A nitrogen-on-oxygen substitution (NO) in BaBe2ZnB2O6F2 (P-3, no. 147) (16.7% N substitution) was studied in DFT (r2SCAN), where its net spin magnetisation per cell equals 1 μ_B and its maximum atom-resolved spin moment equals 0.503 μ_B.
Within r2SCAN+rVV10, a neutral Ta vacancy in LiTaCoAl (F-43m) (32-atom cell) (remark: doubtful: the moment doesn't fit the electron count, so bands are partly filled on this k-mesh) is found to have a net spin magnetisation per cell of 1.445 μ_B and a maximum atom-resolved spin moment of 0.204 μ_B.
Within DFT (r2SCAN), a neutral aluminum vacancy defect (VAl) (site 1 of 4) in ordered AlP0.25As0.75 (R3m, no. 160) (32-atom simulation cell) (remark: doubtful: the moment doesn't fit the electron count, so bands are partly filled on this k-mesh) is found to have a net spin magnetisation per cell of 1.135 μ_B and a maximum atom-resolved spin moment of 0.183 μ_B.
Cs4In2SeCl9 (Cm, no. 8) (far configuration) was studied in PBEsol+SOC, where its net spin magnetisation per cell equals 1.929 μ_B, its maximum atom-resolved spin moment equals 0.467 μ_B and its magnitude of the largest atomic orbital magnetic moment equals 0.199 μ_B.
A palladium-on-silver substitution (PdAg) in AgNCO (P21/m, no. 11) (1 out of 8) was studied in r2SCAN+rVV10, where its net spin magnetisation per cell equals 1 μ_B and its maximum atom-resolved spin moment equals 0.621 μ_B.
A germanium-on-boron substitution (GeB) in potassium metaborate (R-3c, no. 167) (1 out of 12) was studied in DFT (PBEsol), where its net spin magnetisation per cell equals 1 μ_B and its maximum atom-resolved spin moment equals 0.176 μ_B.
A bromine-on-selenium substitution (BrSe) in a sheet of nickel diselenide (3.12% Br substitution) was studied in DFT (r2SCAN), where its net spin magnetisation per cell equals 1 μ_B and its maximum atom-resolved spin moment equals 0.391 μ_B.
A nickel-on-vanadium substitution (Ni_{V}) in scheelite-type scandium orthovanadate (I41/a, no. 88) (1 out of 4) was studied in SCAN+rVV10, where its net spin magnetisation per cell equals 3 μ_B and its maximum atom-resolved spin moment equals 1.393 μ_B.
An iron-on-titanium substitution (FeTi) in tetragonal dimagnesium titanate (1 out of 4) was studied in r2SCAN+SOC, where its net spin magnetisation per cell equals 2 μ_B, its maximum atom-resolved spin moment equals 1.863 μ_B and its magnitude of the largest atomic orbital magnetic moment equals 0.027 μ_B.
A neutral titanium antisite on the chromium site (TiCr) in chromium titanium oxide (Cr2TiO4) (C2/c, no. 15) (28-atom simulation cell) was studied in vdW-DF-cx, where its net spin magnetisation per cell equals 2.066 μ_B and its maximum atom-resolved spin moment equals 3.356 μ_B.
A neutral magnesium antisite on the palladium site (MgPd) (site 3 of 4) in Mg2FePd9 intermetallic (P4/mmm, no. 123) (48-atom simulation cell) was studied in BEEF-vdW (remark: doubtful), where its net spin magnetisation per cell equals 15.89 μ_B.
Within DFT (PBEsol), a neutral cadmium vacancy defect (VCd) (site 1 of 3) in cesium lithium cadmium oxide (CsLiCd3O4) (Cm, no. 8) (27-atom simulation cell) is found to have a net spin magnetisation per cell of 2 μ_B and a maximum atom-resolved spin moment of 0.395 μ_B.
A neutral tin vacancy defect (VSn) (site 3 of 6) in Sn6GeSi5 (P3m1, no. 156) (36-atom simulation cell) was studied in rMS-RPBEl (remark: doubtful), where its net spin magnetisation per cell equals 0.002 μ_B.
A tantalum-on-indium substitution (TaIn) in wurtzite indium monoarsenide (P63mc, no. 186) (12.5% Ta substitution) was studied in rev-vdW-DF2 (remark: doubtful: the moment doesn't fit the electron count, so bands are partly filled on this k-mesh), where its net spin magnetisation per cell equals 1.43 μ_B and its maximum atom-resolved spin moment equals 0.728 μ_B.
Within DFT (r2SCAN), a europium-on-barium substitution (EuBa) in hexagonal perovskite barium nickel trioxide (1 out of 6) is found to have a net spin magnetisation per cell of 7 μ_B and a maximum atom-resolved spin moment of 6.549 μ_B.
Within rVV10, a selenium-on-iodine substitution (SeI) (2-fold site) in polonium(IV) iodide (P-1, no. 2) (1 out of 24) is found to have a net spin magnetisation per cell of 1 μ_B and a maximum atom-resolved spin moment of 0.385 μ_B.
A neutral oxygen vacancy defect (VO) (6-fold site) in barium metatantalate (P4/mmm, no. 123) (36-atom simulation cell) was studied in MS-PBEl (remark: doubtful: the moment doesn't fit the electron count, so bands are partly filled on this k-mesh), where its net spin magnetisation per cell equals 1.505 μ_B and its maximum atom-resolved spin moment equals 0.098 μ_B.
An antimony-on-magnesium substitution (SbMg) in MgCu2SiS4 (Pmn21, no. 31) (1 out of 4) was studied in OFR2, where its net spin magnetisation per cell equals 0.996 μ_B and its maximum atom-resolved spin moment equals 0.295 μ_B.
Within DFT (r2SCAN), a europium-on-lanthanum substitution (EuLa) in lanthanum zirconium oxide pyrochlore (1 out of 8) is found to have a net spin magnetisation per cell of 6 μ_B and a maximum atom-resolved spin moment of 6.067 μ_B.
Within mTASK, a neutral manganese vacancy defect (VMn) in potassium hexachloromanganate(II) (Im-3m, no. 229) (44-atom simulation cell) is found to have a net spin magnetisation per cell of 13 μ_B and a maximum atom-resolved spin moment of 4.543 μ_B.
Within DFT (PBEsol), Pb substituting for Al in LiCd2AlSe4 (I-4) (1 in 5) is found to have a net spin magnetisation per cell of 0.926 μ_B and a maximum atom-resolved spin moment of 0.120 μ_B.
Within r2SCAN+D3(BJ), a neutral sulfur vacancy defect (VS) in a sheet of Hf3S2SeTe3 (36-atom simulation cell) (remark: doubtful) is found to have a net spin magnetisation per cell of 0.500 μ_B and a maximum atom-resolved spin moment of 0.032 μ_B.
Within DFT (r2SCAN), Cr substituting for Al in β-Al2TiO5 (Cmcm) (8.33% Cr) is found to have a net spin magnetisation per cell of 3 μ_B and a maximum atom-resolved spin moment of 2.470 μ_B.
Within DFT (r2SCAN), a neutral F vacancy (6-fold site) in CsK2PdF5 (P4/mbm) (36-atom cell) is found to have a net spin magnetisation per cell of 1 μ_B and a maximum atom-resolved spin moment of 0.616 μ_B.
A neutral ruthenium vacancy defect (VRu) in RuCo3 intermetallic (P-6m2, no. 187) (36-atom simulation cell) was studied in r2SCAN+rVV10 (remark: doubtful), where its net spin magnetisation per cell equals 47.98 μ_B.
A neutral selenium antisite on the molybdenum site (SeMo) in ordered W0.5Mo0.5Se2 (R3m, no. 160) (24-atom simulation cell) was studied in hybrid DFT (HSE06) (remark: doubtful), where its net spin magnetisation per cell equals 0.500 μ_B and its maximum atom-resolved spin moment equals 0.321 μ_B.
Within DFT (r2SCAN), a neutral Cu interstitial in LiSc2BiO6 (R3) (40-atom cell) is found to have a net spin magnetisation per cell of 1 μ_B and a maximum atom-resolved spin moment of 0.644 μ_B.
Within r2SCAN+D3(BJ)-ATM, Li3Ta3O8N (P1, no. 1) (far configuration) is found to have a net spin magnetisation per cell of 2 μ_B and a maximum atom-resolved spin moment of 1.413 μ_B.
Within AM05, a selenium-on-chlorine substitution (SeCl) (12-fold site) in barium strontium chloride (Ba2SrCl6) (P-62m, no. 189) (1 out of 36) is found to have a net spin magnetisation per cell of 1 μ_B and a maximum atom-resolved spin moment of 0.778 μ_B.
Within DFT (LDA), a neutral nickel antisite on the titanium site (NiTi) in barium titanium nickel arsenide (BaTiNiAs2) (I-4m2, no. 119) (25-atom simulation cell) (remark: doubtful) is found to have a net spin magnetisation per cell of 0.309 μ_B and a maximum atom-resolved spin moment of 0.068 μ_B.
Within DFT (PBEsol), a neutral sulfur vacancy defect (VS) in anhydrous calcium sulfate (I41/a, no. 88) (24-atom simulation cell) is found to have a net spin magnetisation per cell of 2 μ_B and a maximum atom-resolved spin moment of 0.389 μ_B.
Within DFT (r2SCAN), As substituting for O (site 5 of 6) in Sr4Hf3TiO12 (P-1) (1 in 24) is found to have a net spin magnetisation per cell of 1 μ_B and a maximum atom-resolved spin moment of 0.365 μ_B.